Q: What does r²SCAN+D3(BJ) give for a nanosheet of vanadium tin selenide (VSn2Se6) (P-31m, No. 162) (layer count 1)?
A: The mean distance to the nearest neighbour is 2.555 Å, the height between the outermost atoms is 3.025 Å and the lattice constant a is 6.504 Å.